Calculated properties

DFT (r2SCAN) run on InPt4Er (F-43m, no. 216) finished: wavelength of the reflectance dip = 700 nm, reflectance R(λ_dip) = 52 %
DFT (r2SCAN) run on GaMg6Si2 (Immm, no. 71) finished: wavelength of the reflectance dip = 520 nm, reflectance R(λ_dip) = 65 %
DFT (r2SCAN) run on AlNi2Zr2 (P4/mbm, no. 127) finished: wavelength of the reflectance dip = 480 nm, reflectance R(λ_dip) = 52 %
DFT (r2SCAN) run on Al3Zn5 (Cmmm, no. 65) finished: wavelength of the reflectance dip = 580 nm, reflectance R(λ_dip) = 72 %
DFT (r2SCAN) run on MoGe (P2_13, no. 198) finished: wavelength of the reflectance dip = 690 nm, reflectance R(λ_dip) = 40 %
DFT (r2SCAN) run on Y8CO4N3 (R-3m, no. 166) finished: wavelength of the reflectance dip = 550 nm, reflectance R(λ_dip) = 4 %
DFT (r2SCAN) run on PdNi2Ti2 (P4/mbm, no. 127) finished: wavelength of the reflectance dip = 660 nm, reflectance R(λ_dip) = 48 %
DFT (r2SCAN) run on PdSc3O (Cmcm, no. 63) finished: wavelength of the reflectance dip = 390 nm, reflectance R(λ_dip) = 26 %
DFT (r2SCAN) run on AlZn2CaSi (I-4m2, no. 119) finished: wavelength of the reflectance dip = 410 nm, reflectance R(λ_dip) = 56 %
DFT (r2SCAN) run on TaRhCu (Imm2) finished: wavelength of the reflectance dip = 550 nm, reflectance R(λ_dip) = 50 %
DFT (r2SCAN) run on TaNb4C5 (Immm) finished: wavelength of the reflectance dip = 440 nm, reflectance R(λ_dip) = 33 %
DFT (r2SCAN) run on Sc2AlGe (P21/m) finished: wavelength of the reflectance dip = 740 nm, reflectance R(λ_dip) = 41 %
DFT (r2SCAN) run on In2Pd3Ba (P6/mmm, no. 191) finished: wavelength of the reflectance dip = 440 nm, reflectance R(λ_dip) = 40 %
DFT (r2SCAN) run on ZnRuNb6 (I4/mmm, no. 139) finished: wavelength of the reflectance dip = 600 nm, reflectance R(λ_dip) = 61 %
DFT (r2SCAN) run on GaIr2Mg (P4/mmm, no. 123) finished: wavelength of the reflectance dip = 720 nm, reflectance R(λ_dip) = 41 %
r²SCAN+rVV10 run on Mn3LiS4F2 (P-3m1, no. 164) finished: wavelength of the reflectance dip = 530 nm, reflectance R(λ_dip) = 23 %